r2SCAN with spin–orbit coupling predicts that tetragonal RhCrV in #129 has an orbital magnetic moment of chromium with spins along c of -0.008 μB, an orbital magnetic moment of rhodium with spins along c of -0.009 μB, a V orbital magnetic moment (spin quantization axis along a) of 0.007 μB and a Cr orbital magnetic moment (spin quantization axis along a) of -0.006 μB.

r2SCAN with spin–orbit coupling predicts that TlCrRuO6 in P312 has a local orbital moment on Cr with [0 −0.12 1] as the spin quantisation axis of -0.027 μB, a local orbital moment on Ru with [0 −0.12 1] as the spin quantisation axis of -0.018 μB, a local orbital moment on O with [0 −0.12 1] as the spin quantisation axis of 0.004 μB, a local orbital moment on Cr with [0 1 0.14] as the spin quantisation axis of -0.019 μB, a local orbital moment on Ru with [0 1 0.14] as the spin quantisation axis of -0.010 μB and a local orbital moment on O with [0 1 0.14] as the spin quantisation axis of 0.004 μB.

r2SCAN with spin–orbit coupling gives tetragonal MnGeOS in #129 an orbital magnetic moment of manganese with spins along c of -0.004 μB, an orbital magnetic moment of germanium with spins along c of -0.011 μB and a Mn orbital magnetic moment (spin quantization axis along a) of 0.001 μB.

r2SCAN with spin–orbit coupling predicts that Ni4Rh4Zn in I4/mmm has an orbital magnetic moment of rhodium with spins along c of 0.067 μB and a Rh orbital magnetic moment (spin quantization axis along a) of 0.068 μB.

r2SCAN with spin–orbit coupling predicts that FeNi12Zn3 in P4/mmm has an orbital magnetic moment of iron with spins along c of 0.052 μB and a Fe orbital magnetic moment (spin quantization axis along a) of 0.048 μB.

r2SCAN with spin–orbit coupling gives MnFeSn4 in I4/mcm a Mn orbital moment for magnetization along [110] of 0.032 μB, a Fe orbital moment for magnetization along [110] of 0.076 μB, a Mn orbital moment for magnetization along [1 −1 0] of 0.032 μB and a Fe orbital moment for magnetization along [1 −1 0] of 0.074 μB.

r2SCAN with spin–orbit coupling gives MgVSi2O6 in C2/c a local orbital moment on V with [1 0 0.63] as the spin quantisation axis of -0.025 μB.

r2SCAN with spin–orbit coupling predicts that monoclinic Pt2Rh2NiCo4 in #12 has a Rh orbital moment for magnetization along the b axis of 0.055 μB, a Pt orbital moment for magnetization along the b axis of 0.102 μB, a local orbital moment on Ni with [−0.95 0 1] as the spin quantisation axis of 0.039 μB, a local orbital moment on Rh with [−0.95 0 1] as the spin quantisation axis of 0.049 μB and a local orbital moment on Pt with [−0.95 0 1] as the spin quantisation axis of 0.102 μB.